Pa2GeAs3 (space group P-4m2, tetragonal) by r²SCAN → worst-axis ρ0λ 55.8 ×10⁻¹⁶ Ω m²
V4O3F9 (space group P1, triclinic) by HSE → theoretical band gap Eg 2.30 eV
C7H16AgB11N4 (space group P-1, triclinic) by r2SCAN+rVV10 → number of 4d electrons per silver atom in filled states 9.8, band center ε_4d − E_VBM of occupied Ag states -0.99 eV, number of 2p electrons per boron atom in filled states 2.3, band center ε_2p − E_VBM of occupied B states -2.78 eV, number of 2p electrons per carbon atom in filled states 2.6, band center ε_2p − E_VBM of occupied C states -5.29 eV
Ba3(BO3)(PO4) (space group P63mc) by r²SCAN → splitting of the top two valence bands 0.00 eV